Computed values

[DFT (r2SCAN)] La2Y3Ru2 [C2/m]: average interband ε₂ between 800 and 2500 nm = 42
[DFT (r2SCAN)] Ti2Ga2Al [Cmc21]: average interband ε₂ between 800 and 2500 nm = 40